Simulation summary

Task: estimate the r2SCAN, harmonic result for Lu4MgGe4 in Pnma.
Answer: RMS displacement of Ge along one axis at 298 K (r2SCAN) 0.0854 Å